{"formula": "Co₂GeSi", "sg": "P2₁", "case": "neutral V_Si (next to 7 Co, 5 Ge and 1 Si), 32-atom supercell, elemental reference states", "xc": "GGA-PBEsol", "formation energy [eV]": 2.63}
{"formula": "K₂TaNbO₆", "sg": "P4/mmm", "case": "neutral V_O (next to 2 Nb), 30-atom supercell, elemental reference states", "xc": "GGA-PBE", "remark": "doubtful: it includes the strain energy of another functional's geometry", "formation energy [eV]": 5.21}